Calculated properties

When the recoil ejection of TiF2 from the surface of clean TiN(100) after replacing N with 3 F at 1.4 nm⁻² (kick along the outward normal to the group TiF2 as a whole with ligands that it shared with its neighbours, which has 4 Ti-N and 4 F-Ti bonds to the surface and whose Ti lies 1.79 Å below the highest atom, 0.71 nm² cell at 0 K, one trajectory after a recoil of 9.158 eV) is calculated with r²SCAN molecular dynamics, the restoring force on the TiF2 group at t = 137.66 fs is 0.40 eV/Å, the restoring force on the TiF2 group at t = 171.34 fs is 0.26 eV/Å and the restoring force on the TiF2 group at t = 207.83 fs is 0.22 eV/Å.